First-principles data

According to PET-OMat-S (machine-learned potential), antiperovskite SnCo3C (under biaxial strain of +2.4% in the (001) plane) has an elastic strain energy of 12.53 meV atom⁻¹ and an average in-plane stress (tensile positive) of 7.207 GPa.